With r2SCAN meta-GGA, we obtain for ScCu₄Si (F-43m) an enthalpy of formation of -0.12 eV per atom.